First-principles data

| Compound | Space group | Method | Remark | Result |
|---|---|---|---|---|
| CdHgTe2 | R3m, #160 | r²SCAN with spin–orbit coupling | The undoped crystal's own electrons and holes change the coefficient by 10 μV/K or more up to 10¹⁹ per cm³ at 300 K, up to 10¹⁹ at 600 K and up to 10²⁰ at 900 K, and the second set's often at heavier doping and lower temperature too. Those values, of which some even have their sign reversed, hang on the gap, and on giving electrons and holes the same relaxation time. r2SCAN can close a real gap. HSE06 gives these bands a gap of 0.32 eV | undoped Seebeck coefficient with scattering by density of states (300 K) -29 μV/K; undoped Seebeck coefficient with scattering by density of states (600 K) -18 μV/K; undoped Seebeck coefficient with scattering by density of states (900 K) -20 μV/K |
| SrCo2FeP3O12 | Imma, #74 | r²SCAN+U | - | rms displacement at 298 K (Sr, a) 0.094 Å; rms displacement at 298 K (Sr, b) 0.103 Å; rms displacement at 298 K (Sr, c) 0.075 Å; rms displacement at 298 K (Co, a) 0.076 Å; rms displacement at 298 K (Co, b) 0.065 Å; rms displacement at 298 K (Co, c) 0.082 Å |